DFT results

LAK ΔSCF on r2SCAN geometries predicts that an In atom (with a share of the trapped electrons; neighbours O at 2.07, 2.13 and 2.32 Å; nearest metal In at 2.99 Å; 2.37 Å from the defect) at an O vacancy holding one H (charge -1; as H on metal; the missing O was bonded to 3 In; nearest metals In at 2.1 Å, In at 2.4 Å, In at 2.5 Å, In at 3.2 Å and In at 3.6 Å) in amorphous form of In₂O₃ (remark: not checked against measurements; a learned potential made the glass; it may ionize in a larger cell; metals trap two of the electrons, and in HSE06 such forms are almost never as stable as charge +1; includes a lasting rearrangement of the glass; without the cell's charged background, about 0.2 eV higher per unit of positive charge) has an In 3d binding energy relative to the average for indium in the defect-free film of -0.66 eV.
detailed balance with unit sticking on optB88-vdW//rev-vdW-DF2 gives adsorbed Al(CH₃)₂Cl on Ru(0001) (remark: the same calculation in rev-vdW-DF2 missed its lab check on binding energies; some starts fell apart, so it may be short-lived) a log₁₀ of the desorption rate coefficient in s⁻¹ at 200 °C of -0.3, a log₁₀ of the desorption rate coefficient in s⁻¹ at 300 °C of 2.9 and a log₁₀ of the desorption rate coefficient in s⁻¹ at 400 °C of 5.1.